- LaInN2 in P4/mmm, at 6 GPa: r²SCAN unit-cell edge length a 3.533 Å, c-axis length 4.926 Å, D_calc 7.610 g/cc, average nearest-neighbor distance ⟨dNN⟩ 2.463 Å, minimum first-shell distance around In 2.463 Å, maximum distance from In to its first-shell neighbors 2.498 Å